DFT results

When non-crystalline SiCaON (23.7 at.% Si, 17.1 at.% Ca, 48.5 at.% O and 10.7 at.% N) is calculated with r2SCAN+rVV10 (remark: a learned potential made the glass; this method failed its lab check; its conductivities tend to be low), the Allen-Feldman thermal conductivity at 300 K is 0.875 W/(m K) and the thermal diffusivity at 300 K is 0.428 mm²/s.
We ran r2SCAN+rVV10 on non-crystalline silicon aluminum phosphorus oxide (Si$_{0.64}$Al$_{0.25}$P$_{0.11}$O$_{1.93}$) (remark: a learned potential made the glass; this method failed its lab check; its conductivities tend to be low) and found that its Allen-Feldman thermal conductivity at 300 K is 0.908 W/(m K) and its thermal diffusivity at 300 K is 0.528 mm²/s.
When amorphous Ta69Si31 oxide is calculated with r2SCAN+rVV10 (remark: a learned potential made the glass; this method failed its lab check; its conductivities tend to be low), the Allen-Feldman thermal conductivity at 300 K is 0.646 W/(m K) and the thermal diffusivity at 300 K is 0.320 mm²/s.
We ran r2SCAN+rVV10 on amorphous Ta65Hf35 oxide (remark: a learned potential made the glass; this method failed its lab check; its conductivities tend to be low) and found that its Allen-Feldman thermal conductivity at 300 K is 0.690 W/(m K) and its thermal diffusivity at 300 K is 0.305 mm²/s.
We ran r2SCAN+rVV10 on non-crystalline Te-Sb (47 at.% Sb, balance Te) (remark: a learned potential made the glass; this method failed its lab check; its conductivities tend to be low) and found that its Allen-Feldman thermal conductivity at 300 K is 0.158 W/(m K) and its thermal diffusivity at 300 K is 0.137 mm²/s.
We ran r2SCAN+rVV10 on non-crystalline ITO (Sn:In = 64:36) (remark: a learned potential made the glass; this method failed its lab check; its conductivities tend to be low) and found that its Allen-Feldman thermal conductivity at 300 K is 0.782 W/(m K) and its thermal diffusivity at 300 K is 0.322 mm²/s.
We ran r2SCAN+rVV10 on non-crystalline Te-Sb-Se-Si (28 at.% Sb, 22 at.% Se and 20 at.% Si, balance Te) (remark: a learned potential made the glass; this method failed its lab check; its conductivities tend to be low) and found that its Allen-Feldman thermal conductivity at 300 K is 0.122 W/(m K) and its thermal diffusivity at 300 K is 0.105 mm²/s.
We ran r2SCAN+rVV10 on amorphous Ge14As8Te78 (remark: a learned potential made the glass; this method failed its lab check; its conductivities tend to be low) and found that its Allen-Feldman thermal conductivity at 300 K is 0.126 W/(m K) and its thermal diffusivity at 300 K is 0.110 mm²/s.
We ran r2SCAN+rVV10 on non-crystalline As-Te-Ge (30 at.% Te and 29 at.% Ge, balance As) (remark: a learned potential made the glass; this method failed its lab check; its conductivities tend to be low) and found that its Allen-Feldman thermal conductivity at 300 K is 0.159 W/(m K) and its thermal diffusivity at 300 K is 0.115 mm²/s.
When amorphous Ta38Si30Zr22Y10 oxide is calculated with r2SCAN+rVV10 (remark: a learned potential made the glass; this method failed its lab check; its conductivities tend to be low), the Allen-Feldman thermal conductivity at 300 K is 0.689 W/(m K) and the thermal diffusivity at 300 K is 0.320 mm²/s.
When non-crystalline zinc tungsten gallium oxide (Zn$_{0.69}$W$_{0.17}$Ga$_{0.14}$O$_{1.41}$) is calculated with r2SCAN+rVV10 (remark: a learned potential made the glass; this method failed its lab check; its conductivities tend to be low), the Allen-Feldman thermal conductivity at 300 K is 0.641 W/(m K) and the thermal diffusivity at 300 K is 0.254 mm²/s.
When non-crystalline Si$_{0.108}$B$_{0.311}$C$_{0.581}$:H (26 at.% H, mass density 2.093 g cm⁻³) is calculated with r2SCAN+rVV10 (remark: a learned potential made the glass; this method failed its lab check; its conductivities tend to be low), the Allen-Feldman thermal conductivity at 300 K is 1.02 W/(m K) and the thermal diffusivity at 300 K is 0.502 mm²/s.
We ran r2SCAN+rVV10 on amorphous Ge29Ga28Te26Se17 (remark: a learned potential made the glass; this method failed its lab check; its conductivities tend to be low) and found that its Allen-Feldman thermal conductivity at 300 K is 0.204 W/(m K) and its thermal diffusivity at 300 K is 0.144 mm²/s.
We ran r2SCAN+rVV10 on non-crystalline Se-Sb-Te (35 at.% Sb and 27 at.% Te, balance Se) (remark: a learned potential made the glass; this method failed its lab check; its conductivities tend to be low) and found that its Allen-Feldman thermal conductivity at 300 K is 0.168 W/(m K) and its thermal diffusivity at 300 K is 0.134 mm²/s.
When non-crystalline ITO (In:Sn = 64:36) is calculated with r2SCAN+rVV10 (remark: a learned potential made the glass; this method failed its lab check; its conductivities tend to be low), the Allen-Feldman thermal conductivity at 300 K is 0.791 W/(m K) and the thermal diffusivity at 300 K is 0.323 mm²/s.
When non-crystalline Se-Ge-In (38 at.% Ge and 19 at.% In, balance Se) is calculated with r2SCAN+rVV10 (remark: a learned potential made the glass; this method failed its lab check; its conductivities tend to be low), the Allen-Feldman thermal conductivity at 300 K is 0.218 W/(m K) and the thermal diffusivity at 300 K is 0.144 mm²/s.
We ran r2SCAN+rVV10 on non-crystalline indium tin aluminum zinc oxide (In$_{0.5}$Sn$_{0.28}$Al$_{0.16}$Zn$_{0.06}$O$_{1.61}$) (remark: a learned potential made the glass; this method failed its lab check; its conductivities tend to be low) and found that its Allen-Feldman thermal conductivity at 300 K is 0.776 W/(m K) and its thermal diffusivity at 300 K is 0.315 mm²/s.
When non-crystalline Te-Ge-In (17 at.% Ge and 12 at.% In, balance Te) is calculated with r2SCAN+rVV10 (remark: a learned potential made the glass; this method failed its lab check; its conductivities tend to be low), the Allen-Feldman thermal conductivity at 300 K is 0.132 W/(m K) and the thermal diffusivity at 300 K is 0.114 mm²/s.
When non-crystalline tin gallium oxide (Sn$_{0.71}$Ga$_{0.29}$O$_{1.855}$) is calculated with r2SCAN+rVV10 (remark: a learned potential made the glass; this method failed its lab check; its conductivities tend to be low), the Allen-Feldman thermal conductivity at 300 K is 0.820 W/(m K) and the thermal diffusivity at 300 K is 0.331 mm²/s.
When amorphous Zr50Pb25Ti25 oxide is calculated with r2SCAN+rVV10 (remark: a learned potential made the glass; this method failed its lab check; its conductivities tend to be low), the Allen-Feldman thermal conductivity at 300 K is 0.764 W/(m K) and the thermal diffusivity at 300 K is 0.336 mm²/s.
We ran r2SCAN+rVV10 on non-crystalline aluminum lithium strontium oxide (Al$_{0.61}$Li$_{0.2}$Sr$_{0.19}$O$_{1.205}$) (remark: a learned potential made the glass; this method failed its lab check; its conductivities tend to be low) and found that its Allen-Feldman thermal conductivity at 300 K is 0.991 W/(m K) and its thermal diffusivity at 300 K is 0.433 mm²/s.
We ran r2SCAN+rVV10 on non-crystalline zirconium hafnium titanium lanthanum oxide (Zr$_{0.37}$Hf$_{0.27}$Ti$_{0.19}$La$_{0.17}$O$_{1.915}$) (remark: a learned potential made the glass; this method failed its lab check; its conductivities tend to be low) and found that its Allen-Feldman thermal conductivity at 300 K is 0.872 W/(m K) and its thermal diffusivity at 300 K is 0.353 mm²/s.
We ran r2SCAN+rVV10 on non-crystalline Te-As-Se (22 at.% As and 12 at.% Se, balance Te) (remark: a learned potential made the glass; this method failed its lab check; its conductivities tend to be low) and found that its Allen-Feldman thermal conductivity at 300 K is 0.138 W/(m K) and its thermal diffusivity at 300 K is 0.116 mm²/s.
We ran r2SCAN+rVV10 on amorphous Ge87Si13 oxide (remark: a learned potential made the glass; this method failed its lab check; its conductivities tend to be low) and found that its Allen-Feldman thermal conductivity at 300 K is 0.566 W/(m K) and its thermal diffusivity at 300 K is 0.320 mm²/s.
When amorphous Si69Zr24B7 oxide is calculated with r2SCAN+rVV10 (remark: a learned potential made the glass; the cells have voids; this method failed its lab check; its conductivities tend to be low), the Allen-Feldman thermal conductivity at 300 K is 0.704 W/(m K) and the thermal diffusivity at 300 K is 0.401 mm²/s.
When non-crystalline Se-Si-Te (25 at.% Si and 15 at.% Te, balance Se) is calculated with r2SCAN+rVV10 (remark: a learned potential made the glass; this method failed its lab check; its conductivities tend to be low), the Allen-Feldman thermal conductivity at 300 K is 0.135 W/(m K) and the thermal diffusivity at 300 K is 0.115 mm²/s.
When non-crystalline titanium tantalum oxide (Ti$_{0.56}$Ta$_{0.44}$O$_{2.22}$) is calculated with r2SCAN+rVV10 (remark: a learned potential made the glass; this method failed its lab check; its conductivities tend to be low), the Allen-Feldman thermal conductivity at 300 K is 0.869 W/(m K) and the thermal diffusivity at 300 K is 0.357 mm²/s.
When amorphous Al35Hf35Zr30 oxide is calculated with r2SCAN+rVV10 (remark: a learned potential made the glass; this method failed its lab check; its conductivities tend to be low), the Allen-Feldman thermal conductivity at 300 K is 0.916 W/(m K) and the thermal diffusivity at 300 K is 0.366 mm²/s.
When non-crystalline Zr-Si-O (cation ratio Zr:Si = 67:33) is calculated with r2SCAN+rVV10 (remark: a learned potential made the glass; this method failed its lab check; its conductivities tend to be low), the Allen-Feldman thermal conductivity at 300 K is 0.854 W/(m K) and the thermal diffusivity at 300 K is 0.380 mm²/s.
We ran r2SCAN+rVV10 on non-crystalline zirconium lanthanum tantalum oxide (Zr$_{0.67}$La$_{0.25}$Ta$_{0.08}$O$_{1.915}$) (remark: a learned potential made the glass; this method failed its lab check; its conductivities tend to be low) and found that its Allen-Feldman thermal conductivity at 300 K is 0.895 W/(m K) and its thermal diffusivity at 300 K is 0.374 mm²/s.
We ran r2SCAN+rVV10 on non-crystalline SiON (37.7 at.% Si, 36.1 at.% O and 26.2 at.% N) (remark: a learned potential made the glass; the cells have voids; this method failed its lab check; its conductivities tend to be low) and found that its Allen-Feldman thermal conductivity at 300 K is 1.03 W/(m K) and its thermal diffusivity at 300 K is 0.570 mm²/s.
When amorphous Sn56Zn44 oxide is calculated with r2SCAN+rVV10 (remark: a learned potential made the glass; this method failed its lab check; its conductivities tend to be low), the Allen-Feldman thermal conductivity at 300 K is 0.825 W/(m K) and the thermal diffusivity at 300 K is 0.317 mm²/s.